According to DFT (r2SCAN), the (001) surface plane of manganese aluminum silicide (MnAlSi) [I4mm] (ISPIN = 1) (remark: may be polar) has a surface energy of 2.2 J/m². According to DFT (PBEsol), the Mn-Ni-Bi compound Mn₅Ni₂Bi₄ [F4̄3m] has a phonon-limited resistivity at 300 K along the best direction of 111.32 μΩ cm, a mean spin polarisation of a current that phonons alone scatter of 79 %, a size of the mean spin polarisation of a current that phonons alone scatter of 79 % and a largest spin polarisation along any direction of a current that phonons alone scatter of 79 %. At the DFT (PBEsol) level, strontium nickel hydride (Sr₈Ni₇H₂₄) [Pm3̄m] shows a density of 4.88 g/cm³, an energy above competing phases of -5 meV/atom and a states at Fermi level of 0.15 per eV per atom. At the DFT (r2SCAN) level, the Na-Pt-In compound Na₄PtIn [P6₃/mmc] shows a net moment of 0.0 μB per atom.